First-principles data

HSE06 predicts that a neutral Ni vacancy in Ti3Pt2NiSi3 (P3m1) (36-atom cell) has an average outward displacement of the defect's nearest neighbors of -0.067 Å and a maximum displacement of a host atom from its unrelaxed position of 0.243 Å.

DD-RSH-CAM gives the neutral O_i defect in K2CdN12 (C2/m) (45-atom supercell) (remark: doubtful) a theoretical maximum gap around the Fermi energy of 5.095 eV.

r²SCAN gives TaRu3 (R-3m) a V/N of 14.5 A^3/atom.

GGA-PBEsol gives the Li_Cd defect (site 2 of 3) in Cd5HgSSe5 (R3) (sublattice concentration 1/10) a theoretical maximum gap around the Fermi energy of 0.550 eV and a theoretical occupied-unoccupied gap of 0.000 eV.

MS-PBEl predicts that the (110) surface of PtSi (I4/mcm) (11.6 Å film) has a work function φ of 4.27 eV. In experiments on PtSi (Pnma), the work function is 4.97 eV.

r²SCAN predicts that the neutral S_Se defect (next to 2 Cu and 2 In) in Cu2InSe2S (Cc) (36-atom supercell) has a near-Fermi-level density of states (DOS, window half-width ≈ 0.4 eV) of 0.485 states/eV per atom.

GGA-PBEsol gives BeZnSi2As4 (C2) an orientationally averaged effective hole mass (harmonic average) of 0.211 m_0.

r²SCAN gives Ti2PdSi2 (P4/mbm) an E_form of -0.81 eV per atom.

r2SCAN+SOC predicts that Ta2Nb3VN6 (P-6m2) has a near-Fermi-level density of states (DOS, window half-width ≈ 0.4 eV) of 0.248 states/eV per atom.

GGA-PBEsol gives ZrNbFe3Co (R3m) (remark: not the ground state; doubtful) a magnetic moment of 0.39 μB/atom.

HSE06 gives the (010) surface of Cs2Se (Fdd2) (19.2 Å film) (remark: doubtful: it includes the strain energy of another functional's geometry) a γ_surf of 0.04 J/m².

RS-DDH predicts that the F_O defect in Ba2TiSnO6 (Fm-3m) (sublattice concentration 1/24) (remark: doubtful: the moment doesn't fit the electron count, so bands are partly filled on this k-mesh) has a theoretical maximum gap around the Fermi energy of 4.019 eV, a theoretical occupied-unoccupied gap of 0.000 eV, a net μ_spin per cell of 0.750 μB and a maximum atom-resolved spin moment of 0.235 μB.

HSE06 gives Co8Ni3 (C2/m) (remark: doubtful: the cells may be in different spin or electronic states, so their differences needn't come from the stated change) a magnetic moment of 1.62 μB/atom.

GGA-PBEsol gives V substituting for Ti in Ti4O5 (I4/m) (1 in 16) a near-Fermi-level density of states (DOS, window half-width ≈ 0.4 eV) of 0.457 states/eV per atom, a spin polarization ratio near the Fermi energy of 3.44 % and a maximum atom-resolved spin moment of 1.140 μB.

HSE06 predicts that the Li_Co defect in Co2AlSi2 (P-3m1) (sublattice concentration 1/12) has a near-Fermi-level density of states (DOS, window half-width ≈ 0.4 eV) of 0.195 states/eV per atom.

rVV10 predicts that ordered PdSe0.75S1.25 (P3m1) has an E_form of -0.29 eV per atom.

SevenNet-l3i5 (machine-learned potential) gives FeIr2Pd (R-3m) a lowest optical-branch frequency at the BZ center (negative for an imaginary mode) of 48.98 1/cm.

rev-vdW-DF2 predicts that the (11-20) surface of NbAu2 (P6/mmm) (4.6 Å film) has a work function φ of 5.33 eV.

HSE12s gives the (100) surface of SrZn2Ge2 (P4/nmm) (film 8.7 angstroms in thickness) a near-Fermi-level density of states (DOS, window half-width ≈ 0.2 eV) of 0.271 states/eV per atom.

r²SCAN gives vanadium at the Ni position in L12 Ni3Fe (sublattice concentration 1/24) (remark: doubtful) a near-Fermi-level density of states (DOS, window half-width ≈ 0.4 eV) of 0.621 states/eV per atom, a spin polarization ratio near the Fermi energy of -56.05 %, a net μ_spin per cell of 38.52 μB and a maximum atom-resolved spin moment of 3.191 μB.

HSE06 gives the Cu_Pd defect in CaPd2NiGa4 (R-3m) (sublattice concentration 1/8) a near-Fermi-level density of states (DOS, window half-width ≈ 0.4 eV) of 0.305 states/eV per atom.

SOGGA gives the (110) surface of PtCu2Al (F-43m) (6.3 Å film) a work function φ of 4.89 eV.

r²SCAN gives the (11-20) surface of Hf4C3 (R-3m) (film 8.2 angstroms in thickness) an average nearest-neighbor distance ⟨dNN⟩ of 2.186 Å, an extent of the slab's atomic coordinates along the surface normal of 6.422 Å and a minimum distance between any two atoms of 2.096 Å.

MS-PBEl predicts that Hf2Ni2Au (P4/mbm) (remark: doubtful: it includes the strain energy of another functional's geometry) has an E_form of -0.64 eV per atom.

LDA gives the (11-20) surface of Ti2GaN (R3m) (8.9 Å film) a near-Fermi-level density of states (DOS, window half-width ≈ 0.2 eV) of 0.621 states/eV per atom.

r²SCAN predicts that the (110) surface of NbRuNiAl (F-43m) (film 10.7 angstroms in thickness) has a work function φ of 4.42 eV.

r²SCAN predicts that the (11-20) surface of AlBAs2 (R3m) (film 7.3 angstroms in thickness) has a γ_surf of 0.65 J/m².

SCAN+rVV10 predicts that Nb substituting for Sn (site 1 of 2) in HfSn2PtSe8 (P3m1) (1 in 6) has a theoretical occupied-unoccupied gap of 0.000 eV.

GGA-PBEsol predicts that La2PdGa10 (I4/mmm) has a lowest optical-branch frequency at the BZ center (negative for an imaginary mode) of 44.44 1/cm.

GGA-PBEsol gives NbPt9Zn2 (P4/mmm) a near-Fermi-level density of states (DOS, window half-width ≈ 0.4 eV) of 0.597 states/eV per atom.

MGGAC predicts that a thin film exposing the (001) face of vanadium tetraphosphide (~8 Å thick, outermost P replaced by Sb) has a work function φ of 4.93 eV.

MACE-MPA-0 (machine-learned potential) gives the neutral La_i defect in La4Cu3S4O4 (Fmm2) (30 atoms per supercell, pure elements as reference) a formation energy E_f of -1.89 eV.